First-principles data

When the (110) surface of In7GaP8 [F-43m] (ending in P over In4P2, from the bulk band edges) is calculated with r²SCAN+rVV10, the electron affinity is 4.35 eV. We ran r²SCAN with HSE06 band edges on a Li interstitial defect (Li(i)) in rh-In2O3 (in the growth that favours it most) and found that its defect formation energy at the valence band maximum (q = +1) is -2.12 eV and its defect formation energy at the valence band maximum (q = 0) is 0.60 eV. When the (11-1) surface of Ba2SrTeO6 [C2/m] (outermost layer O, subsurface SrTeO2, from the bulk band edges) is calculated with HSE, the electron affinity is 0.68 eV. When Ca on Ga's site next to Li on Ga's site in wurtzite GaN [P63mc] is calculated with HSE (remark: the host may rearrange around Ca_Ga–Li_Ga(+1); the host may rearrange around Ca_Ga–Li_Ga(0)), the (+/0) donor level above the valence band is 0.10 eV and the (+/0) donor level below the conduction band is 3.10 eV. We ran r²SCAN on the (001) surface of BaPd2SbP [I4/mmm] (outermost layer half a layer of Ba, subsurface Pd) and found that its work function is 1.40 eV. When the (21-30) surface of h-YInO3 (outermost layer In0.5O (out of YInO3), subsurface half a layer of O, YIn0.5O (out of YInO), half a layer of O and YInO3, from the bulk band edges) is calculated with HSE, the valence band maximum below the vacuum level is 6.51 eV. We ran r²SCAN on the (010) surface of La3Pd4Ge4 [Immm] (outermost layer La3Pd4Ge4, subsurface La3Pd4Ge4) and found that its work function is 3.71 eV. We ran r²SCAN on the (201) surface of Sc2MgGa2 [P4/mbm] (outermost layer Ga, subsurface Sc) and found that its Δz of surface Ga (positive away from the slab center) is 0.03 Å.